r2SCAN run on tetragonal Ag3 Au1 Ba2 In4 (P-4m2, No. 115), 197Au Mössbauer effect finished: Mössbauer quadrupole splitting of gold = 0.72 mm/s, V_zz at the Au nucleus = 6.82 ×10²¹ V/m², η of the EFG at Au = 0.00
r2SCAN + SOC run on trigonal Ba3 Mn1 O9 Ru2 (P-3m1, No. 164) finished: μ_orb of Ru (spins ∥ c) = -0.009 μB, Ru orbital moment for magnetization along the a axis = -0.008 μB
r2SCAN+U run on monoclinic O3 V1 Y1 (P2_1/c, No. 14) finished: V_zz at the Y nucleus = -7.16 ×10²¹ V/m², η of the EFG at Y = 0.22
r2SCAN run on tetragonal LaVO4 (I4_1/amd, No. 141), neutral point defect Vac_O, under oxygen-rich conditions finished: E_form = 5.69 eV
HSE06 + SOC run on trigonal Hf1 Se6 Zr2 (P-3m1, No. 164), conduction-band electrons finished: maximum power factor per unit relaxation time (PF/τ) for Seebeck magnitudes ≥ 100 μV/K at 300 K = 17 ×10¹⁰ W/(m K² s)
HSE06 + SOC run on trigonal ordered In0.25Ga0.75N (P3m1, No. 156) finished: intrinsic Seebeck coefficient at 900 K = -797 μV/K
r2SCAN with HSE06 band edges run on Ga3AlN4 (Cm), interstitial Ga, in the growth that favours it most finished: defect formation energy with E_F halfway between the VBM and CBM = 5.94 eV
r2SCAN run on Cr2Rh6Ir (C2/m), 193Ir Mössbauer spectrum finished: Mössbauer quadrupole splitting of iridium = -1.11 mm/s, V_zz at the Ir nucleus = -7.20 ×10²¹ V/m², η of the EFG at Ir = 0.16
r2SCAN run on Y8IrAg2 (C2/m) finished: V_zz at the Ir nucleus = -12.9 ×10²¹ V/m², η of the EFG at Ir = 0.57, magnitude of the Ir quadrupole coupling constant = 255 MHz, highest ν_NQR(Ir) = 134 MHz
r2SCAN run on W on amorphous SiO2 (remark: a learned potential made the glass) finished: unrelaxed W_ad = 1.675 J/m2
r2SCAN + SOC run on tetragonal Fe1 Ni6 Pd1 (P4/mmm, No. 123) finished: μ_orb of Fe (spins ∥ c) = 0.049 μB, Fe orbital moment for magnetization along the a axis = 0.052 μB
r2SCAN+rVV10 run on CuZn (110) on AlPO4 (10−12) (remark: this method failed a lab check: a work of adhesion's change between two substrates) finished: interface separation energy = 0.49 J/m2
r2SCAN + SOC run on alpha-Fe2O3 finished: μ_orb of Fe (spins ∥ c) = 0.017 μB, Fe orbital moment for magnetization along the a axis = 0.017 μB
r2SCAN + SOC run on trigonal C2 Cr1 In2 Ti3 (P3m1, No. 156) finished: μ_orb of Cr (spins ∥ c) = -0.012 μB, Cr orbital moment for magnetization along the a axis = -0.016 μB
r2SCAN + SOC run on monoclinic Cd2 Cl9 Cr1 Rb3 (C2/m, No. 12) finished: orbital moment per Cr atom for M ∥ [0.39 0 1] = -0.010 μB
r2SCAN run on trigonal B2 K3 O6 Sr1 (P-3m1, No. 164) finished: Curie temperature (Tc) = 37 K, mean-field ordering temperature = 136 K, Curie–Weiss θ = 136 K, bandwidth of spin-wave excitations = 617 meV, spin-wave stiffness coefficient = 133 meV Å², magnetic exchange stiffness (A_ex) = 0.27 pJ/m